Simulation summary

## In5IrMg in No. 123
r²SCAN results
calculated density: 8.26 g/cm^3
ΔE vs. competing phases: 78 meV atom⁻¹
crystal binding energy relative to isolated atoms: 3.11 eV/atom
N(E_F): 0.41 per eV per atom

## ZnKAs in No. 187
r²SCAN+rVV10 results
calculated density: 3.84 g/cm^3
ΔE vs. competing phases: 10 meV atom⁻¹
crystal binding energy relative to isolated atoms: 2.47 eV/atom

## zinc-blende MgTe
r²SCAN+rVV10 results
calculated density: 3.77 g/cm^3
ΔE vs. competing phases: -494 meV atom⁻¹
crystal binding energy relative to isolated atoms: 3.18 eV/atom
lab value: MgTe (phase not stated): cohesive energy = 571 kJ/mol, or 2.96 eV per atom (heats of formation); MgTe (wurtzite, P63mc): density = 3.85 g/cm³

## UBa4N4 in No. 5
r²SCAN results
calculated density: 6.15 g/cm^3
ΔE vs. competing phases: 93 meV atom⁻¹
crystal binding energy relative to isolated atoms: 4.59 eV/atom

## Tl2CdGePo4 in No. 121
r²SCAN+rVV10 results
calculated density: 8.92 g/cm^3
ΔE vs. competing phases: -6 meV atom⁻¹
crystal binding energy relative to isolated atoms: 2.68 eV/atom

## Cu4Zr3Si2 in No. 189
r²SCAN results
calculated density: 7.01 g/cm^3
ΔE vs. competing phases: -12 meV atom⁻¹
crystal binding energy relative to isolated atoms: 5.22 eV/atom
N(E_F): 0.37 per eV per atom

## Lu4Ca3O9 in No. 146
r²SCAN results
calculated density: 6.96 g/cm^3
ΔE vs. competing phases: 96 meV atom⁻¹
crystal binding energy relative to isolated atoms: 6.59 eV/atom

## Mg2HgTe3 in Cc
r²SCAN+rVV10 results
calculated density: 5.17 g/cm^3
ΔE vs. competing phases: 12 meV atom⁻¹
crystal binding energy relative to isolated atoms: 2.71 eV/atom

## Ga2CoMn in No. 123
r²SCAN results
calculated density: 8.22 g/cm^3
ΔE vs. competing phases: 49 meV atom⁻¹
crystal binding energy relative to isolated atoms: 3.59 eV/atom
N(E_F): 0.40 per eV per atom

## SnTi4Se8 in No. 166
r²SCAN+rVV10 results
calculated density: 5.04 g/cm^3
ΔE vs. competing phases: 42 meV atom⁻¹
crystal binding energy relative to isolated atoms: 4.61 eV/atom
N(E_F): 0.50 per eV per atom

## CuZn2AlTe4 in I-4
r²SCAN results
calculated density: 5.44 g/cm^3
ΔE vs. competing phases: 1 meV atom⁻¹
crystal binding energy relative to isolated atoms: 2.93 eV/atom

## Mg2ZnSeS2 in Cmc21
r²SCAN results
calculated density: 3.13 g/cm^3
ΔE vs. competing phases: 36 meV atom⁻¹
crystal binding energy relative to isolated atoms: 3.59 eV/atom

## Al2Ti4CO in No. 164
HSE06 results
calculated density: 4.30 g/cm^3
ΔE vs. competing phases: 56 meV atom⁻¹

## CaAl2Ge2 in P-3m1
r²SCAN results
calculated density: 3.69 g/cm^3
ΔE vs. competing phases: -118 meV atom⁻¹
crystal binding energy relative to isolated atoms: 3.89 eV/atom
N(E_F): 0.05 per eV per atom

## Co7Ni2 in P-31m
r²SCAN results
calculated density: 9.17 g/cm^3
ΔE vs. competing phases: 31 meV atom⁻¹
crystal binding energy relative to isolated atoms: 4.67 eV/atom
N(E_F): 0.88 per eV per atom

## Zr2Al4C5 in R-3m
r²SCAN results
calculated density: 4.40 g/cm^3
ΔE vs. competing phases: 29 meV atom⁻¹
crystal binding energy relative to isolated atoms: 6.31 eV/atom
N(E_F): 0.17 per eV per atom